DFT results

[r²SCAN] orthorhombic LaPd4Sc (Cmcm): average La Bader charge = 1.34 e, average Sc Bader charge = 1.65 e, average Pd Bader charge = -0.75 e
[r²SCAN] monoclinic AgCa5O6 (C2/m): electron mass parallel to the b-axis = 49 m_0